{"formula": "CdSiS3", "sg": "R-3, No. 148", "case": "on the lattice of ZnSiS3", "xc": "HSE06+D3", "average nearest-neighbor distance [Å]": 2.305, "Cd-site bond length averaged over the 3 nearest neighbours [Å]": 2.497}
{"formula": "GeZr3C3Sn", "sg": "Amm2, No. 38", "case": "on the lattice of GeTa3C3Sn", "xc": "DFT (PBEsol)", "average nearest-neighbor distance [Å]": 2.170, "average Zr-site bond length (first coordination sphere) [Å]": 2.132}
{"formula": "YSc2InN4", "sg": "P4mm, No. 99", "case": "+2.25% biaxial strain in the (001) plane, other dimensions held", "xc": "r2SCAN meta-GGA", "average nearest-neighbor distance [Å]": 2.251, "minimum first-shell distance around In [Å]": 2.299, "distance from In to its farthest first-shell neighbor [Å]": 2.547}
{"formula": "Cd5OSe4", "sg": "I-4m2", "case": "on the lattice of Cd5OS4", "xc": "r2SCAN meta-GGA", "average nearest-neighbor distance [Å]": 2.444, "Se-site bond length averaged over the 4 nearest neighbours [Å]": 2.560}
{"formula": "Rb2HgBr3Cl", "sg": "Cm", "case": "on the lattice of K2HgBr3Cl", "xc": "r2SCAN meta-GGA", "average nearest-neighbor distance [Å]": 2.867, "Rb-site bond length averaged over the 7 nearest neighbours [Å]": 3.375}
{"formula": "K4AuBr2Cl", "sg": "P2/m", "case": "on the lattice of Rb4AuBr2Cl", "xc": "r2SCAN meta-GGA", "average nearest-neighbor distance [Å]": 3.404, "K-site bond length averaged over the 6 nearest neighbours [Å]": 3.430}
{"formula": "Ga6N2P2SbAs", "sg": "P1, No. 1", "case": "on the lattice of Al6N2P2SbAs", "xc": "r2SCAN meta-GGA", "average nearest-neighbor distance [Å]": 2.118, "average Ga-site bond length (first coordination sphere) [Å]": 2.023}
{"formula": "Al2Te5", "sg": "Cmc2_1, No. 36", "case": "+2% biaxial strain in the (001) plane, other dimensions held", "xc": "HSE06+D3", "average nearest-neighbor distance [Å]": 2.658, "minimum first-shell distance around Te [Å]": 2.566, "distance from Te to its farthest first-shell neighbor [Å]": 3.013}